DFT results

the reaction HI* → H* + I* on Ir(111) precovered with 7.8 CO per nm², 1.03 nm² cell
functional: rev-vdW-DF2
remark: this method missed its lab check on clean surfaces' barriers; the layer rearranges into a higher form than its reference, and a lower one may exist; an adsorbed state may be short-lived; the saddle is mainly another motion than the bond's breaking
activation barrier relative to the adsorbed reactant: 0.05 eV

the reaction SiH3N(CH3)2* → N(CH3)2* + SiH3* on Si-terminated C54-TiSi2(111) precovered with 4.4 CH3CH(CH3)O per nm², 1.36 nm² cell
functional: r²SCAN+rVV10//rev-vdW-DF2
remark: the same calculation in rev-vdW-DF2 missed its lab check on clean surfaces' barriers; the surface itself rearranges; the layer rearranges into a lower form than its reference; an adsorbed state may be short-lived; it may split as it lands; the layer has a lower arrangement that the search missed; counts from the reactant's rearranged layer; the top may be too high, as its layer is in a higher form than the reactant's; the search may have missed a lower arrangement of the layer
activation barrier relative to the adsorbed reactant: 2.97 eV